Q: What does rVV10 give for ZrW2S5Se in Cm, monoclinic?
A: The wavenumber of the lowest-lying optical phonon at the Brillouin zone centre (negative if imaginary) is 51.43 cm⁻¹.

Q: What does TPSS give for ordered RuGa0.5Al0.5 in Fm-3m, cubic?
A: The mean atomic volume is 13 Å³/atom.

Task: estimate the HSEsol result for CaC2-III in C2/m, monoclinic.
Answer: calculated band gap 3.5 eV

Task: estimate the DFT-r2SCAN result for Ru2CuAl3 in Amm2, orthorhombic.
Answer: mean atomic volume 13 Å³/atom

Task: estimate the DFT-HSE06 result for ScNb2Si in P4/mmm, tetragonal (on the lattice of ScNb2Al).
Answer: wavenumber of the lowest-lying optical phonon at the Brillouin zone centre (negative if imaginary) 140.3 cm⁻¹

Task: estimate the DFT-PBEsol result for Pd3Sn2S2 in R-3m, rhombohedral.
Answer: elastic stiffness coefficient c33 170.9 GPa, elastic stiffness coefficient c44 27.93 GPa, ν_H 0.355, polycrystalline P-wave velocity 3.791 km/s, aggregate shear-wave velocity V_S 1.796 km/s and Debye temperature from elastic constants 226.1 K

Q: What does DFT-PBEsol give for Ba4PbO5 in I4, tetragonal?
A: The wavenumber of the lowest-lying optical phonon at the Brillouin zone centre (negative if imaginary) is -53.20 cm⁻¹, the mean high-frequency relative permittivity is 5.014, the direction-averaged n(0) is 2.239 and the signed birefringence (n_ε − n_ω) is -0.052.

Task: estimate the DFT-r2SCAN result for CaLaMg4 in Immm, orthorhombic.
Answer: DOS near E_F (about ±0.2 eV) 0.909 states/eV per atom